DFT-LDA run on Pb3Si4C3Ge4 (R3m, rhombohedral) finished: density of electronic states g(E) within roughly 0.4 eV on either side of the Fermi level = 0.288 states/eV per atom